beta-Ga2O3 [C2/m], Ga vacancy defect next to a Hf dopant on a Ga site, charge -1, spin 1/2, on the Ga site with 4 O at a mean 1.84 Å and the Ga site with 4 O at a mean 1.84 Å, about Cs symmetry, nucleus: Ga with 4 O at 1.83 to 1.86 Å, 3.27 Å from the atom with the most spin, mean of 2 alike
functional: HSE06
remark: this charge is never the stable one
CQ(⁶⁹Ga): 13.7 MHz
EFG asymmetry (Vxx − Vyy)/Vzz: 0.69
Voronoi spin population of the atom: -0.001 electrons

wurtzite GaN [P63mc], Li dopant on a Ga site next to an In dopant on a Ga site, charge 0, spin 1, about C1 symmetry, nucleus: Ga with 4 N at 1.92 to 1.95 Å, 1.95 Å from the atom with the most spin
functional: DD-PBE0 on HSE06 geometries
CQ(⁶⁹Ga): 12.8 MHz
Voronoi spin population of the atom: -0.005 electrons